Calculated properties

V2OF5 (P1, No. 1)
functional: r2SCAN+U
C44: 62.0 GPa
C55: 59.6 GPa
C66: 55.0 GPa
C14: 29.2 GPa
C15: -0.6 GPa
C16: 0.5 GPa

V4GeC2S (P-6m2, No. 187)
functional: r2SCAN
C11: 326 GPa
C12: 111 GPa
C13: 155 GPa
C33: 298 GPa
C44: 153 GPa

TaNbCrMn (F-43m, No. 216)
functional: r2SCAN
electronic density of states at the Fermi level N(E_F): 0.52 per eV per atom

PdCu2Au (I4/mmm, No. 139)
functional: r2SCAN
interband part of Im ε(ω) at a photon energy of 3 eV: 9.2
interband part of Im ε(ω) at a photon energy of 5 eV: 5.6

Rb2ThCl4F2 (C2/m, No. 12)
functional: r2SCAN+rVV10
mean atomic volume: 27.1 Å^3/atom

Y6CuSb2 (P-62m, No. 189)
functional: r2SCAN+rVV10
μ_0M_s: 0.25 T
spin polarisation at the Fermi level: 32 %

LaYRh4Ge4 (P4/mmm, No. 123)
functional: r2SCAN
rhodium 4d occupation number per atom: 8.3
occupied Rh 4d band centre relative to E_F: -3.16 eV
germanium 4s occupation number per atom: 1.3
occupied Ge 4s band centre relative to E_F: -9.58 eV
germanium 4p occupation number per atom: 2.8
occupied Ge 4p band centre relative to E_F: -3.85 eV

TaAu3 (P-6m2, No. 187)
functional: r2SCAN
bandwidth of hyperbolic dispersion: 0.00 eV
mean imaginary dielectric constant ε₂ due to interband transitions at wavelengths of 800 to 2500 nm: 40